crystal  system  method  remark  E_ads (negative if bound) [eV]  ΔE_ads relative to the clean surface (positive = weaker adsorption) [eV]
Rh(acac)3* on Rh(211) with 4.5 Si* per nm²  1.78 nm² cell, acac: acetylacetonate  RPBE//rev-vdW-DF2  the same calculation in rev-vdW-DF2 missed its lab check on clean surfaces  0.94  0.91
(CH₃)₂NNH₂ on CH₂CHCHCH₂-precovered Ru(0001) (2.0 CH₂CHCHCH₂/nm²)  lateral cell area: 1.02 nm²  optB88-vdW//rev-vdW-DF2  the same calculation in rev-vdW-DF2 missed its lab check on clean surfaces  -1.30  0.50